Crystal, Space group, Functional, Reflectance (450 nm) [%], Reflectance (550 nm) [%], Reflectance (633 nm) [%], Reflectance (650 nm) [%]
AuSn, "Fm-3m, no. 225", r2SCAN, 86, 85, 77, 77